Calculations on ScInSe2 (#166) with DFT (PBEsol) yield a C44 of 31.01 GPa, a Poisson's ratio (Voigt–Reuss–Hill average) of 0.249, a polycrystalline longitudinal sound velocity of 3.941 km/s, an isotropic aggregate VS of 2.277 km/s and a θD from the mean sound velocity of 259.9 K. With GFN1-xTB (tight binding), we obtain for AlB4N5 (#82) (+1.5% equibiaxial strain in (001)) a volume per atom of 7.0 Å3/atom. Calculations on W2NiAl3 (#166) (-4.5% [0001] uniaxial strain, lateral dimensions fixed) with DFT (PBEsol) (remark: without LO-TO splitting) yield a highest phonon wavenumber at q = 0 (without LO–TO splitting) of 615 cm-1. Calculations on In4NAs3 (#156) (at 3 GPa) with r2SCAN meta-GGA yield a lowest zone-center optical phonon frequency (negative if imaginary) of 30.45 cm-1.